Cd4OS3 [Pmn2_1, #31], (110) facet, outermost layer S, subsurface Cd and S, from the bulk band edges | HSE06 | electron affinity: 5.10 eV
ZnSO4·H2O [C2/c, #15], (010) facet, outermost layer a half-occupied layer of Zn, subsurface 2 O, from the bulk band edges | r2SCAN | electron affinity: 3.02 eV
MnO4Ti2 [I4_1/a, #88], (001) facet, outermost layer Mn, subsurface 2 O, from the bulk band edges | HSE06 | electron affinity: 3.23 eV
Li4Ca2MgSi2N6 [C2/m], (001) surface, ending in Li2Si over N, from the bulk band edges | r2SCAN | electron affinity: -0.19 eV
ZnNi9O10 [P-1], (110) surface, ending in ZnNi4O5 over Ni5O5, from the bulk band edges | r2SCAN+U | electron affinity: 2.00 eV
Sr2CuInO3S [P4/nmm], (100) surface, ending in Sr2CuInO3S over Sr2CuInO3S, from the bulk band edges | HSE06 | electron affinity: 1.90 eV
Ga2S3 [R-3m], (01-15) surface, ending in S over Ga2S, from the bulk band edges | r2SCAN+rVV10 | electron affinity: 5.42 eV
AgBa8Bi5 [I-4, #82], (001) facet, outermost layer a half-occupied layer of Ag, subsurface 2 Ba, from the bulk band edges | r2SCAN+rVV10 | electron affinity: 2.27 eV
chalcopyrite AlCuSe2 [I-42d, #122], (110) facet, outermost layer AlCuSe2, subsurface AlCuSe2, from the bulk band edges | r2SCAN | electron affinity: 3.82 eV
CdNa4P2 [R-3m, #166], (10-11) facet, outermost layer Na, subsurface Na and P, from the bulk band edges | r2SCAN+rVV10 | electron affinity: 1.78 eV
Cs4O4Pb [P2_1/c, #14], (001) facet, outermost layer 2 Cs, subsurface O, from the bulk band edges | r2SCAN+rVV10 | electron affinity: 0.72 eV
BiGaO3 [Pcca], (100) surface, ending in half a plane of O over O and BiGa, from the bulk band edges | HSE06 | electron affinity: 3.25 eV
As2Ru3Ti2 [R3m, #160], (01-12) facet, outermost layer Ru, subsurface 2 Ti, from the bulk band edges | HSE06 | electron affinity: 3.05 eV
Mg3Nb6O11 [P-3m1, #164], (01-11) facet, outermost layer a half-occupied layer of Mg, subsurface Nb, from the bulk band edges | HSE06 | electron affinity: 1.99 eV
LaNb3O9 [C2/m], (110) surface, ending in 2 O (out of NbO2) over O, Nb (out of NbO2), LaO, NbO2, O, NbO2, LaO, NbO2, O, NbO2 and O, from the bulk band edges | HSE06 | electron affinity: 4.46 eV
CH3CoNa3O7P2 [P2_1/m, #11], (110) facet, outermost layer HO (out of NaHO2), subsurface Co, from the bulk band edges | r2SCAN+rVV10 | electron affinity: 1.59 eV
Br3CaK [Pnma, #62], (001) facet, outermost layer 2 Br, subsurface Br, from the bulk band edges | r2SCAN+rVV10 | electron affinity: 1.85 eV
Rb2TeSe2 [Cmc21], (110) surface, ending in Rb over Se and Te, from the bulk band edges | HSE06 | electron affinity: 2.89 eV
B2C2Mg [Pnnm, #58], (011) facet, outermost layer C, subsurface B, from the bulk band edges | r2SCAN | electron affinity: 2.07 eV
CaO2V [R-3m, #166], (21-34) facet, outermost layer CaO2V, subsurface CaO2V, from the bulk band edges | r2SCAN+U | electron affinity: -0.06 eV
AgInTeS [Cc], (11-1) surface, ending in Te over In, Te and In, from the bulk band edges | r2SCAN+rVV10 | electron affinity: 4.66 eV
Cu2MgS4Si [Pmn2_1, #31], (110) facet, outermost layer MgS, subsurface CuS, from the bulk band edges | r2SCAN | electron affinity: 2.83 eV
Rb2KFeF6 [Fm-3m], (100) surface, ending in half a plane of Rb over F, from the bulk band edges | r2SCAN+U | electron affinity: 1.78 eV
H8IrO8Sr2 [P2_1/c, #14], (100) facet, outermost layer H (out of OH), subsurface O, H, O (out of OH) and Sr, from the bulk band edges | HSE06 | electron affinity: 3.35 eV
NaNbS2 [P6_3/mmc, #194], (10-14) facet, outermost layer S, subsurface S, from the bulk band edges | r2SCAN | electron affinity: 2.57 eV
AgAlCd2Se4 [I-42m, #121], (101) facet, outermost layer a half-occupied layer of Ag, subsurface Se, from the bulk band edges | r2SCAN+rVV10 | electron affinity: 4.64 eV
ClErO3Se [Pnma, #62], (101) facet, outermost layer O (out of SeO), subsurface Se (out of SeO) and Cl, from the bulk band edges | HSE06 (remark: 4f levels left out) | electron affinity: 2.61 eV
ordered In0.75Al0.25As [P-43m, #215], (110) facet, outermost layer InAlAs2, subsurface As, from the bulk band edges | HSE06 | electron affinity: 4.41 eV
K2Co(CO3)2·4H2O [P2_1/c, #14], (10-1) facet, outermost layer 2 H, subsurface a half-occupied layer of O4H4, O and KC, from the bulk band edges | r2SCAN+U+rVV10 | electron affinity: 1.38 eV
Ba2HfS2Te2 [I4/mmm, #139], (100) facet, outermost layer Ba2HfS2Te2, subsurface Ba2HfS2Te2, from the bulk band edges | HSE06 | electron affinity: 4.05 eV
MoN3Y [C2/c, #15], (001) facet, outermost layer N, subsurface 2 N, from the bulk band edges | r2SCAN | electron affinity: 3.78 eV
C2N7O6Rb [P-1, #2], (100) facet, outermost layer a half-occupied layer of O, subsurface O, from the bulk band edges | r2SCAN | electron affinity: 4.90 eV